Calculated properties

Rb2TeO3 (P321) (-0.75% biaxial strain in the (0001) plane) was studied in DFT-HSE06 (remark: without LO-TO splitting), where its highest zone-center phonon equals 792 cm-1.
Within optB86b-vdW, Zr3MoW2Si3 (Amm2) is found to have a volume of 16.7 Å³/atom.
rhombohedral In3Te4 (R-3m) ((0001) plane strained biaxially by +0.5%) was studied in r²SCAN+D3(BJ), where its volume equals 31.2 Å³/atom.
monoclinic YSbS3 (P2_1/m) was studied in r²SCAN+SOC, where its volume equals 23.3 Å³/atom.
hexagonal SrHOI (P6_3mc) ((0001) plane strained biaxially by -3%) was studied in DFT-PBEsol, where its lowest optical phonon at the zone centre (negative if imaginary) equals 28.73 cm⁻¹, its mean electronic relative permittivity equals 3.746, its long-wavelength refractive index (mean over directions) equals 1.935 and its birefringence (extraordinary less ordinary index) equals -0.029.
Within DFT (LDA), tetragonal YCu4Al2 (I4/mmm) is found to have a density of states within about 0.2 eV of the Fermi level of 0.386 states/eV per atom.
monoclinic ZrTiTe4 (P2/m) ((100) plane strained biaxially by +1.2%) was studied in HSE06+D3(BJ), where its lowest optical phonon at the zone centre (negative if imaginary) equals 64.02 cm⁻¹.
Within DFT-r2SCAN, orthorhombic K3RbPd2H4 (Amm2) is found to have a mean distance from K to its 5 nearest neighbours of 2.920 Å.
Ti3S3Se2Te (R3) (+2.4% uniaxial strain along [0001]) was studied in r²SCAN+D3(BJ) (remark: without LO-TO splitting), where its highest zone-center phonon equals 363 cm-1.
triclinic SnGe7Si4 (P1) ((001) plane strained biaxially by -0.8%) was studied in DFT-r2SCAN, where its energy relative to the unstrained cell equals 1.722 meV/atom and its mean in-plane stress, positive in tension equals -1.540 GPa.
Within DFT-PBEsol, monoclinic Y3Zn2CdIn6 (C2/m) is found to have a longitudinal speed of sound in a polycrystal of 4.127 km/s, a transverse speed of sound in a polycrystal of 2.422 km/s and an elastic Debye temperature of 284.5 K.
cubic BaSrGa (F-43m) was studied in DFT-HSE06, where its density of states within about 0.2 eV of the Fermi level equals 1.124 states/eV per atom, its mean Fermi velocity equals 2.554 10⁵ m/s, its shear modulus (Hill average) equals 9.58 GPa, its Young's modulus (Hill average) equals 24.55 GPa, its elastic constant C11 equals 41.80 GPa and its elastic constant C12 equals 7.23 GPa.
Within DFT-PBEsol, Au2CuSn (R3m) is found to have a formation energy of -0.03 eV/atom.
tetragonal Hf4Ru (I4/m) was studied in PBEsol+DMFT, where its largest lasting moment of a d shell in the paramagnet equals 0.082 μB, its largest instantaneous moment of a d shell equals 1.468 μB and its mass enhancement of the quasiparticles equals 1.019.
rhombohedral BaMgTe2 (R3m) was studied in rev-vdW-DF2 (remark: doubtful: it includes the strain energy of another functional's geometry), where its formation energy equals -1.26 eV/atom.
tetragonal Mg3Au2In (P4/mmm) was studied in OFR2, where its formation energy equals -0.42 eV/atom.